Calculated properties

Zr (P6₃/mmc), migration of the iridium interstitial; PBEsol on r2SCAN geometries (remark: not checked against measurements; a lower path may be missing); solution energy at the highest saddle point, relative to bulk Ir: 0.61 eV
NTa (P-62m), migration of the iridium interstitial; RPBE on r2SCAN geometries (remark: not checked against measurements; may not be converged with the cell's size); solution energy at the highest saddle point, relative to bulk Ir: 10.31 eV